Computed values

HfZr2Pt4Sb4 (hafnium zirconium platinum antimonide) (I-42m, #121) by HSE06 => computed smallest direct gap 1.984 eV
ZrSnS4 (zirconium tin sulfide) (C2/m, #12) by MS-PBEl => computed smallest direct gap 0.884 eV
BaAl2O4 (P6322), +1.2% biaxial strain in the (0001) plane by r²SCAN => computed smallest direct gap 4.580 eV [experimental value: unstrained BaAl2O4 (P63): band gap 5.8 eV (approximate)]
Cu2ZnSnS4 (I-4), at 4 GPa by HSE06 => computed smallest direct gap 1.608 eV, directionally averaged hole effective mass (harmonic mean) 0.428 m₀